Task: estimate the r²SCAN result for the Sr$_{3}$TiRuO$_{7}$ (103) surface (No. 107) (outermost layer O, subsurface TiO and, on the other side, outermost layer O, subsurface Sr and RuO).
Answer: mean surface energy 1.46 J/m² and mean tensile surface stress averaged over directions 0.1 N/m

Q: What does r²SCAN give for the (010) surface plane of samarium nickel oxide (SmNiO$_{3}$) (No. 62) (outermost layer O, subsurface Ni and, on the other side, outermost layer SmO, subsurface O)?
A: The mean surface energy is 1.87 J/m² and the mean tensile surface stress averaged over directions is 2.2 N/m.

Q: What does r2SCAN+rVV10 give for the Ag$_{3}$CuIn$_{4}$Te$_{8}$ (001) surface (No. 81) (outermost layer half a layer of Te, subsurface AgIn, 2 Te and CuIn and, on the other side, outermost layer half a layer of Te, subsurface AgIn, 2 Te, AgIn, 2 Te and CuIn)?
A: The mean surface energy is 0.62 J/m² and the mean tensile surface stress averaged over directions is 0.5 N/m.

Task: estimate the r²SCAN result for the (110) surface of AuBe (P213) (ending in half a plane of Be over Be and, on the other side, ending in half a plane of Be over AuBe).
Answer: mean surface energy 1.36 J/m² and mean tensile surface stress averaged over directions 0.7 N/m